Computed values

PBEsol run on Cu₂ZnSnSe₂S₂ (C2, monoclinic), m/n superlattice, m = 1, n = 1 finished: mean separation ⟨d⟩ between sulfur and its 4 closest neighbors = 2.336 Å, mean separation ⟨d⟩ between selenium and its 4 closest neighbors = 2.454 Å